Calculations on the reactant complex of the gas-phase abstraction SiH3N(CH3)2 + Br → SiH2N(CH3)2 + HBr (doublet) with ωB97M-V//ωB97X-D3(BJ) (remark: not checked against measurements) yield a ΔH_298 with respect to the isolated reactants of -49.2 kJ mol⁻¹. With ωB97M-V//ωB97X-D3(BJ), we obtain for the product complex of the vapor-phase ligand redistribution TaHCl<sub>4</sub> + AlH<sub>3</sub> → TaH<sub>2</sub>Cl<sub>3</sub> + AlH<sub>2</sub>Cl (S = 0) (remark: not checked against measurements) a ΔH_298 with respect to the isolated reactants of -153.6 kJ mol⁻¹. With ωB97M-V//ωB97X-D3(BJ), we obtain for the encounter complex in the gas-phase protolytic reaction of WO(OH)Cl₃ with H₂O yielding WO(OH)₂Cl₂ and HCl (singlet) (remark: not checked against measurements) a ΔH_298 with respect to the isolated reactants of -69.8 kJ mol⁻¹. Calculations on the encounter complex in the gas-phase silyl-transfer reaction between IrCl₃ and SiHCl₃ yielding Ir(SiCl₃)Cl₂ and HCl (triplet) with PBE0-D3(BJ)//ωB97X-D3(BJ) (remark: not checked against measurements; strong spin-orbit coupling is left out) yield a ΔH_298 with respect to the isolated reactants of -105.2 kJ mol⁻¹. With r²SCAN-D4//ωB97X-D3(BJ), we obtain for the reactant complex of the gas-phase abstraction Ti(N(CH3)2)2Cl2 + CH3 → Ti(CH3NCH2)(N(CH3)2)Cl2 + CH4 (spin-1/2 state) (remark: not checked against measurements) a ΔH_298 with respect to the isolated reactants of -5.5 kJ mol⁻¹. With PW6B95-D3(BJ)//ωB97X-D3(BJ), we obtain for the product complex of the gas-phase protolysis Co(Me-amd)2 + HCOOH → Co(Me-amd)(HCOO) + HMe-amd (quartet; HMe-amd: N,N'-dimethylacetamidine, Me-amd: N,N'-dimethylacetamidinate) (remark: not checked against measurements) a ΔH_298 with respect to the isolated reactants of -125.7 kJ mol⁻¹. Calculations on the entrance-channel complex of the gas-phase RuCl₂(CO)₂ + CH₃OH → RuH(CH₃O)Cl₂(CO)₂ oxidative addition (singlet) with ωB97M-V//ωB97X-D3(BJ) (remark: not checked against measurements) yield a ΔH_298 with respect to the isolated reactants of -126.6 kJ mol⁻¹. Calculations on the product complex of the vapor-phase ligand redistribution TaH<sub>2</sub>(CH<sub>3</sub>)Cl<sub>2</sub> + SiH<sub>4</sub> → TaH<sub>3</sub>Cl<sub>2</sub> + SiH<sub>3</sub>CH<sub>3</sub> (S = 0) with ωB97M-V//ωB97X-D3(BJ) (remark: not checked against measurements) yield a ΔH_298 with respect to the isolated reactants of -30.6 kJ mol⁻¹.